Formula & Symmetry & System & Method & Δz above the unrelaxed top layer of the terrace [angstrom] & Closest Pt-Cu contact [angstrom] \\
\hline
cubic Cu & Fm-3m, cubic & Pt impurity on the (111) surface, unreconstructed, with the A step (close-packed, with a square microfacet), on the vicinal (557) surface with terraces 12.4 Å wide, one Pt per 7.6 Å of step, with Pt as an adatom on the terrace, in an hcp hollow & PBEsol & 1.82 & 2.40 \\